Simulation summary

An ordered monolayer of the phosphonic acid C4H11O3P (R-PO(OH)2 → RPO3H* + ½ H2, R = butyl) on clean Cu(111) (2-molecule cell, 5.21 molecules/nm²) was studied in r2SCAN+rVV10 on rev-vdW-DF2 geometries (remark: not checked against measurements), where its average reaction energy per adsorbate (uncoated surface and gas as reference, negative = favourable) equals -1.86 eV and its work function of the unfunctionalized surface equals 4.95 eV.
An ordered monolayer of the phosphonic acid C8H19O3P (R-PO(OH)2 → RPO3H* + ½ H2, R = octyl) on clean Ru(0001) (2-molecule cell, 4.54 molecules/nm²) was studied in optB88-vdW on rev-vdW-DF2 geometries (remark: not checked against measurements), where its average reaction energy per adsorbate (uncoated surface and gas as reference, negative = favourable) equals -3.02 eV.
An ordered monolayer of the phosphonic acid C2H7O3P (R-PO(OH)2 → RPO3H* + H*, R = ethyl, H* on a surface anion) on pristine (101) face of TiO2 in the anatase structure (2-molecule cell, 3.45 molecules/nm²) was studied in r2SCAN+rVV10 on rev-vdW-DF2 geometries (remark: not checked against measurements), where its average reaction energy per adsorbate (uncoated surface and gas as reference, negative = favourable) equals -2.52 eV.
Within rev-vdW-DF2, an ordered monolayer of the phosphonic acid C12H11O3P (R-PO(OH)2 → RPO3H* + H*, R = biphenyl-4-yl, H* on a surface anion) on bare (0001) surface of α-Al2O3 (1-molecule cell, 2.56 molecules/nm²) (remark: not checked against measurements; protons moved, so the layer isn't quite the equation's product; includes a rearrangement of the surface) is found to have an average reaction energy per adsorbate (uncoated surface and gas as reference, negative = favourable) of -4.74 eV and a ΔE_rxn per unit area (vs uncoated surface + gas, negative if exothermic) of -12.1 eV/nm².
An ordered monolayer of the amine C10H6F17N (R-NH2 → RNH2*, R = 1H,1H,2H,2H-perfluorodecyl) on clean (001) surface of monoclinic HfO2 (1-molecule cell, 1.9 molecules/nm²) was studied in rev-vdW-DF2 (remark: not checked against measurements), where its average reaction energy per adsorbate (uncoated surface and gas as reference, negative = favourable) equals -2.17 eV and its ΔE_rxn per unit area (vs uncoated surface + gas, negative if exothermic) equals -4.1 eV/nm².